Crystal & Case & Theory & Remark & Segregation energy from a substitutional site in bulk Ir (negative if bound) [eV] \\
\hline
Si at the Σ11 (113)[1$\bar{1}$0] symmetric tilt grain boundary of fcc Ir & substitutional at the most open Ir site, one solute per 0.86 nm² & DFT (r2SCAN) & this method missed its lab check & 0.11 \\